Relaxed structures from a DFT study of O on P's site at the In core of the 90° Shockley partial in InP (F-43m)

They can include metastable forms and reference structures, such as a clean host or a free molecule. Learned potentials proposed many of the starting structures, and made any amorphous part.

The defect in the dipole's cell (In288OP287, charge +2, net moment 1 μB), relaxed in r2SCAN:
576
Lattice="20.4103 -20.5032 0.021 22.9027 20.5032 -0.0398 0 0 16.707" pbc="T T T"
P 11.419 -10.669 0.021
In 21.092 -9.825 0.005
P 21.14 -7.266 0.006
P 28.304 -7.265 0.002
In 8.948 -6.364 0.006
In 23.55 -6.405 0.006
In 30.704 -6.428 0.024
P 30.783 -3.864 0.01
P 37.694 -3.927 -0.001
P 16.481 -3.845 -0.001
P 23.695 -3.844 0.001
In 18.929 -2.991 0.004
In 26.1 -2.96 -0.007
P 19.329 -0.452 0.009
P 3.545 -0.445 0.036
P 36.887 2.938 -0.007
P 22.058 2.983 -0.005
In 17.362 3.901 -0.007
In 24.479 3.862 -0.01
P 17.434 6.442 0.005
P 24.594 6.417 -0.004
P 31.884 6.36 0.039
In 34.309 7.248 -0.007
In 19.83 7.28 -0.003
In 27.016 7.263 0
P 12.652 9.808 -0.01
P 19.839 9.83 0.003
P 27.052 9.826 -0.007
In 15.049 10.637 0.036
In 22.236 10.69 -0.01
In 29.471 10.68 0.005
P 22.183 13.249 -0.017
P 29.441 13.248 -0.019
In 17.395 14.029 -0.003
In 24.587 14.099 -0.025
In 19.64 17.493 -0.032
In 31.868 3.78 0.114
P 15.008 13.182 0.09
In 14.547 0.592 0.195
In 33.187 -3.086 0.29
P 33.934 -0.614 0.902
In 12.026 0.626 1.391
P 36.008 -0.626 1.742
P 12.736 -3.702 1.928
In 12.667 -6.294 2.03
P 30.047 -0.497 2.007
In 25.376 0.444 1.995
In 40.858 0.449 2.034
P 11.424 3.055 2.004
In 6.775 3.883 1.973
In 13.789 3.964 2.044
In 9.072 7.306 2.036
In 23.229 17.51 2.045
P 22.859 20.059 2.036
P 17.659 -17.504 2.079
In 20.075 -16.651 2.076
P 19.931 -14.1 2.085
P 27.106 -14.079 2.063
In 15.036 -13.269 2.098
In 22.335 -13.249 2.081
P 15.04 -10.688 2.094
P 22.298 -10.695 2.083
P 29.454 -10.666 2.082
In 31.865 -9.885 2.092
In 10.213 -9.767 2.111
In 17.468 -9.829 2.097
In 24.701 -9.847 2.078
P 31.847 -7.352 2.096
P 17.519 -7.261 2.103
P 24.73 -7.289 2.083
P 10.228 -7.175 2.093
In 19.947 -6.411 2.097
In 27.122 -6.422 2.086
P 27.227 -3.865 2.077
P 5.221 -3.823 2.097
P 20.097 -3.849 2.103
In 36.516 -3.139 2.103
In 22.525 -2.977 2.087
In 29.623 -3.038 2.094
In 7.644 -2.947 2.123
In 15.271 -2.941 2.062
P 15.848 -0.441 2.145
P 22.932 -0.434 2.065
In 4.769 0.427 2.104
In 18.239 0.427 2.126
P 4.419 2.972 2.057
P 18.481 2.981 2.086
P 25.698 2.991 2.067
In 35.553 3.721 2.082
In 20.884 3.85 2.086
In 28.157 3.823 2.075
P 35.513 6.319 2.07
P 20.997 6.406 2.088
P 28.239 6.391 2.083
P 13.844 6.489 2.084
In 30.674 7.236 2.131
In 16.254 7.273 2.096
In 23.4 7.276 2.086
P 16.249 9.815 2.118
P 23.433 9.836 2.082
P 30.704 9.82 2.094
In 18.642 10.666 2.095
In 25.844 10.692 2.08
P 18.589 13.217 2.095
P 25.81 13.255 2.069
In 20.975 14.086 2.075
In 28.224 14.115 2.072
P 20.843 16.644 2.056
In 34.229 -6.532 2.225
P 7.237 -0.394 2.191
P 33.039 2.885 2.252
P 34.168 -3.996 2.413
In 32.351 0.417 2.651
P 12.166 -0.394 3.833
In 28.824 0.427 4.04
In 37.091 0.43 3.99
P 13.859 -7.181 4.147
In 11.603 -2.903 4.087
P 26.437 -0.442 4.133
P 39.575 -0.434 4.052
In 1.146 0.432 4.145
P 14.896 2.983 4.127
P 36.874 2.975 4.147
P 7.907 3.128 4.144
In 39.32 3.838 4.128
In 10.297 3.969 4.097
P 10.267 6.497 4.122
P 24.443 16.648 4.139
In 19.644 17.528 4.132
P 21.258 -17.521 4.176
In 23.65 -16.655 4.175
P 16.291 -14.105 4.178
P 23.522 -14.109 4.176
In 18.714 -13.254 4.177
In 25.913 -13.26 4.169
P 11.419 -10.676 4.193
P 18.688 -10.694 4.177
P 25.867 -10.713 4.175
In 28.255 -9.861 4.173
In 13.833 -9.77 4.17
In 21.103 -9.842 4.176
P 21.147 -7.284 4.177
P 28.251 -7.325 4.178
In 30.663 -6.586 4.19
In 16.312 -6.37 4.184
In 23.555 -6.425 4.174
In 9.023 -6.269 4.189
P 30.641 -4.065 4.168
P 23.69 -3.866 4.17
P 37.709 -3.9 4.204
P 16.425 -3.804 4.193
P 9.049 -3.656 4.187
In 3.943 -3.002 4.179
In 18.897 -2.971 4.182
In 26.091 -2.989 4.164
P 3.559 -0.453 4.161
P 19.335 -0.436 4.243
In 14.626 0.423 4.198
In 21.774 0.433 4.181
P 29.354 2.947 4.184
P 22.066 2.984 4.172
In 17.301 3.834 4.17
In 24.49 3.853 4.158
P 17.402 6.39 4.185
P 24.607 6.416 4.167
P 31.879 6.352 4.243
In 19.802 7.249 4.176
In 34.31 7.237 4.163
In 12.666 7.309 4.171
In 27.028 7.275 4.167
P 12.647 9.841 4.178
P 19.828 9.804 4.179
P 27.074 9.845 4.164
In 15.058 10.624 4.214
In 22.224 10.675 4.171
In 29.496 10.721 4.174
P 22.176 13.234 4.163
P 29.501 13.306 4.156
In 17.4 14.048 4.189
In 24.577 14.089 4.155
In 8.267 0.621 4.305
In 31.85 3.772 4.333
P 15.031 13.16 4.267
In 32.926 -3.12 4.492
P 32.249 -0.632 5.13
In 10.96 0.621 5.802
P 30.17 -0.631 5.951
P 36.123 -0.5 6.132
In 40.827 0.435 6.143
In 29.583 -3.125 6.242
In 25.347 0.458 6.248
P 11.418 3.084 6.195
In 13.837 3.882 6.24
In 28.123 3.853 6.245
P 13.834 6.429 6.246
In 9.078 7.296 6.223
P 25.805 13.243 6.242
In 20.976 14.094 6.248
In 28.218 14.099 6.239
P 20.84 16.654 6.224
In 23.228 17.521 6.225
P 22.863 20.073 6.186
P 17.637 -17.514 6.264
In 20.062 -16.663 6.276
P 19.921 -14.109 6.272
P 27.105 -14.072 6.277
In 22.327 -13.258 6.272
In 15.078 -13.223 6.264
P 15.056 -10.654 6.253
P 22.289 -10.703 6.271
P 29.457 -10.67 6.263
In 24.692 -9.856 6.272
In 31.861 -9.865 6.292
In 10.214 -9.771 6.283
In 17.484 -9.819 6.26
P 17.532 -7.258 6.256
P 24.716 -7.3 6.27
P 31.848 -7.33 6.302
P 10.225 -7.178 6.283
In 19.957 -6.41 6.261
In 27.109 -6.448 6.268
In 12.668 -6.311 6.259
P 20.104 -3.854 6.257
P 27.19 -3.897 6.265
P 5.211 -3.841 6.262
P 12.733 -3.717 6.256
In 7.632 -2.963 6.263
In 22.53 -2.986 6.257
In 36.509 -3.047 6.275
In 15.242 -2.917 6.301
P 7.069 -0.439 6.297
P 22.937 -0.445 6.265
In 4.665 0.435 6.26
In 18.083 0.433 6.308
P 4.414 2.984 6.257
P 18.451 2.977 6.27
P 25.68 3.001 6.256
In 20.869 3.837 6.258
In 35.647 3.845 6.274
In 6.774 3.893 6.311
P 20.99 6.397 6.264
P 28.229 6.413 6.263
P 35.562 6.406 6.251
In 16.236 7.255 6.276
In 23.397 7.264 6.254
In 30.661 7.263 6.307
P 16.243 9.8 6.3
P 23.431 9.826 6.258
P 30.699 9.838 6.27
In 18.639 10.651 6.268
In 25.843 10.68 6.253
P 18.597 13.201 6.267
In 34.241 -6.524 6.37
P 15.6 -0.369 6.409
P 33.225 2.943 6.43
P 34.192 -3.982 6.487
In 33.844 0.466 6.821
P 10.531 -0.477 8.07
In 29.123 0.437 8.193
In 37.361 0.404 8.164
In 13.844 -9.802 8.35
In 28.278 -9.813 8.346
P 13.892 -7.227 8.327
In 16.336 -6.4 8.348
P 16.48 -3.842 8.343
In 11.28 -2.954 8.262
In 26.099 -2.959 8.345
P 19.328 -0.451 8.347
P 39.749 -0.455 8.271
P 26.634 -0.432 8.262
In 1.131 0.428 8.338
In 21.744 0.435 8.331
P 36.888 2.938 8.343
P 22.057 2.983 8.346
P 29.389 2.978 8.312
In 10.286 3.935 8.3
In 24.478 3.862 8.342
In 39.303 3.853 8.318
P 24.594 6.417 8.349
P 10.258 6.467 8.309
In 34.309 7.248 8.344
In 12.663 7.267 8.333
P 12.652 9.801 8.343
P 27.052 9.826 8.347
In 22.236 10.692 8.346
P 29.439 13.248 8.338
P 22.186 13.251 8.339
In 24.59 14.103 8.332
P 24.464 16.663 8.313
In 19.64 17.492 8.319
P 21.286 -17.518 8.372
In 23.692 -16.658 8.397
P 16.287 -14.092 8.357
P 23.532 -14.109 8.367
In 25.921 -13.25 8.373
In 18.706 -13.239 8.356
P 11.419 -10.669 8.374
P 18.679 -10.679 8.355
P 25.892 -10.695 8.366
In 21.092 -9.826 8.353
P 21.14 -7.267 8.356
P 28.304 -7.264 8.357
In 8.946 -6.371 8.378
In 23.55 -6.405 8.352
In 30.705 -6.428 8.379
P 30.782 -3.864 8.365
P 37.695 -3.929 8.352
P 8.847 -3.803 8.391
P 23.695 -3.845 8.35
In 3.971 -2.983 8.359
In 18.929 -2.99 8.351
P 3.574 -0.435 8.384
In 8.171 0.435 8.411
P 7.944 2.996 8.425
P 14.957 3.117 8.374
In 17.349 3.905 8.367
P 17.43 6.444 8.367
P 31.884 6.36 8.391
In 19.828 7.281 8.355
In 27.016 7.263 8.354
P 19.839 9.831 8.361
In 15.048 10.634 8.388
In 29.47 10.68 8.361
P 15.008 13.179 8.444
In 17.395 14.027 8.35
In 31.868 3.78 8.465
In 33.186 -3.086 8.643
In 14.534 0.602 8.562
P 33.934 -0.614 9.255
In 12.036 0.599 9.816
P 36.008 -0.628 10.093
P 12.755 -3.718 10.292
In 25.377 0.445 10.346
P 17.638 -17.509 10.436
In 20.045 -16.648 10.437
P 19.919 -14.096 10.442
In 15.033 -13.268 10.448
In 22.32 -13.238 10.443
P 15.039 -10.688 10.444
P 22.289 -10.685 10.44
P 29.451 -10.66 10.434
In 31.865 -9.89 10.446
In 17.466 -9.827 10.446
In 24.687 -9.824 10.436
P 24.724 -7.272 10.439
In 19.946 -6.408 10.445
In 27.12 -6.417 10.439
In 12.675 -6.306 10.388
P 27.226 -3.861 10.431
In 22.524 -2.975 10.435
In 29.622 -3.036 10.448
In 15.285 -2.938 10.414
P 30.046 -0.496 10.361
P 22.932 -0.432 10.412
In 40.852 0.445 10.38
P 11.34 3.02 10.402
P 18.49 2.98 10.443
P 25.701 2.992 10.417
In 35.55 3.72 10.431
In 28.159 3.823 10.426
In 13.729 3.942 10.447
In 20.89 3.851 10.44
P 35.511 6.318 10.42
P 21.001 6.408 10.442
P 28.241 6.392 10.435
P 13.822 6.468 10.444
In 9.067 7.317 10.384
In 23.404 7.28 10.439
P 23.438 9.841 10.436
P 30.706 9.82 10.449
In 25.85 10.701 10.434
P 18.583 13.21 10.449
P 25.82 13.267 10.424
In 20.97 14.081 10.429
In 28.236 14.136 10.429
P 20.838 16.639 10.408
In 23.224 17.505 10.398
P 22.852 20.054 10.376
P 27.121 -14.11 10.475
In 10.216 -9.771 10.468
P 31.847 -7.357 10.45
P 17.519 -7.259 10.451
P 10.234 -7.18 10.456
P 5.24 -3.794 10.46
P 20.097 -3.847 10.451
In 36.515 -3.142 10.455
In 7.656 -2.877 10.527
P 15.869 -0.441 10.486
In 4.752 0.424 10.486
In 18.255 0.425 10.471
P 4.486 2.979 10.494
In 30.675 7.236 10.484
In 16.236 7.26 10.457
P 16.237 9.803 10.473
In 18.632 10.658 10.451
In 34.228 -6.535 10.579
P 7.226 -0.298 10.635
P 33.037 2.885 10.603
In 6.87 3.85 10.603
P 34.167 -3.999 10.766
In 32.351 0.417 11.004
P 12.254 -0.411 12.213
In 37.087 0.427 12.341
In 11.634 -2.896 12.449
P 39.57 -0.44 12.401
In 28.823 0.429 12.393
P 21.227 -17.526 12.53
In 23.606 -16.651 12.536
P 16.281 -14.105 12.531
P 23.51 -14.102 12.531
In 18.7 -13.247 12.53
In 25.894 -13.228 12.524
P 11.422 -10.682 12.547
P 18.68 -10.688 12.53
P 25.857 -10.69 12.529
In 28.25 -9.855 12.525
In 13.836 -9.775 12.525
In 21.092 -9.831 12.53
P 21.141 -7.274 12.53
P 28.249 -7.32 12.53
P 13.865 -7.188 12.505
In 30.662 -6.586 12.543
In 16.316 -6.373 12.537
In 23.547 -6.41 12.528
In 9.028 -6.255 12.545
P 30.641 -4.065 12.521
P 23.686 -3.853 12.524
P 16.433 -3.807 12.545
In 3.928 -3.006 12.533
In 18.903 -2.973 12.535
In 26.089 -2.985 12.518
P 3.511 -0.468 12.512
P 26.435 -0.438 12.486
In 1.113 0.425 12.496
In 21.782 0.433 12.533
P 29.354 2.947 12.538
P 14.902 2.971 12.488
P 22.077 2.984 12.522
P 36.859 2.971 12.5
O 7.9 3.25 12.511
In 17.302 3.831 12.521
In 39.299 3.839 12.479
In 10.093 3.888 12.464
In 24.498 3.855 12.51
P 10.195 6.431 12.471
P 17.402 6.387 12.538
P 24.612 6.418 12.52
In 19.802 7.247 12.529
In 34.311 7.233 12.516
In 12.618 7.252 12.526
In 27.032 7.279 12.52
P 12.62 9.796 12.531
P 19.826 9.802 12.532
P 27.079 9.85 12.518
In 22.222 10.672 12.524
In 29.5 10.728 12.527
P 22.173 13.23 12.516
P 29.508 13.315 12.51
In 17.388 14.036 12.542
In 24.574 14.083 12.509
P 24.432 16.639 12.491
In 19.636 17.521 12.484
P 37.702 -3.91 12.557
P 9.072 -3.639 12.553
P 19.346 -0.438 12.592
In 14.674 0.402 12.561
P 31.88 6.351 12.596
In 15.034 10.599 12.567
P 15.019 13.14 12.619
In 8.383 0.834 12.686
In 31.85 3.771 12.686
In 32.926 -3.121 12.845
P 32.25 -0.632 13.483
In 10.889 0.7 14.022
P 30.17 -0.63 14.304
In 6.855 3.847 14.42
P 36.126 -0.501 14.487
In 40.813 0.43 14.497
P 4.47 2.97 14.536
P 11.386 3.137 14.518
P 22.845 20.066 14.542
P 17.611 -17.519 14.614
In 20.026 -16.66 14.621
P 19.908 -14.105 14.622
P 27.119 -14.114 14.572
In 15.075 -13.223 14.622
In 22.311 -13.247 14.619
P 15.055 -10.656 14.611
P 22.28 -10.693 14.622
P 29.452 -10.665 14.613
In 31.859 -9.868 14.643
In 10.217 -9.774 14.634
In 17.482 -9.817 14.618
In 24.678 -9.834 14.621
P 17.531 -7.257 14.613
P 24.71 -7.283 14.622
P 10.232 -7.182 14.63
In 19.956 -6.407 14.619
In 27.108 -6.445 14.623
In 12.673 -6.313 14.615
P 20.104 -3.851 14.615
P 27.189 -3.894 14.618
P 5.213 -3.831 14.608
P 12.747 -3.724 14.616
In 29.583 -3.124 14.595
In 22.529 -2.982 14.616
In 36.508 -3.049 14.628
In 7.616 -2.893 14.586
P 7.014 -0.377 14.565
P 22.936 -0.441 14.624
In 4.62 0.404 14.612
In 25.346 0.459 14.605
P 18.47 2.973 14.612
P 25.681 3.003 14.611
In 20.883 3.837 14.606
In 35.644 3.844 14.632
In 13.815 3.9 14.571
In 28.124 3.854 14.6
P 13.832 6.439 14.598
P 20.996 6.397 14.614
P 28.23 6.414 14.617
P 35.561 6.404 14.607
In 9.071 7.307 14.576
In 16.236 7.259 14.625
In 23.402 7.266 14.607
P 23.434 9.827 14.609
P 30.701 9.838 14.622
In 18.636 10.65 14.619
In 25.846 10.682 14.606
P 18.592 13.199 14.62
P 25.809 13.246 14.595
In 20.971 14.091 14.6
In 28.222 14.109 14.592
P 20.832 16.65 14.577
In 23.219 17.515 14.577
P 31.846 -7.333 14.653
In 34.239 -6.526 14.722
In 15.253 -2.925 14.656
In 18.108 0.429 14.664
In 30.662 7.263 14.66
P 16.24 9.802 14.652
P 34.191 -3.984 14.84
P 15.638 -0.384 14.77
P 33.223 2.942 14.785
In 33.845 0.465 15.175
P 10.541 -0.435 16.32
In 29.122 0.437 16.548
In 37.361 0.404 16.522
In 11.272 -2.912 16.589
P 39.749 -0.454 16.633
P 26.633 -0.432 16.618
P 7.952 2.981 16.572
P 21.279 -17.519 16.685
In 23.686 -16.663 16.67
P 16.287 -14.092 16.714
P 23.531 -14.112 16.694
In 25.921 -13.253 16.676
In 18.706 -13.239 16.714
P 18.679 -10.679 16.712
P 25.892 -10.697 16.69
In 13.844 -9.802 16.708
In 28.278 -9.815 16.703
P 13.893 -7.227 16.686
In 16.336 -6.402 16.708
P 8.849 -3.797 16.696
In 3.962 -2.989 16.703
In 1.113 0.426 16.692
In 8.163 0.41 16.678
In 21.745 0.435 16.694
P 29.389 2.978 16.667
P 14.975 3.106 16.682
In 10.287 3.947 16.651
In 39.301 3.852 16.678
P 10.256 6.478 16.658
In 12.664 7.274 16.688
P 24.457 16.658 16.663
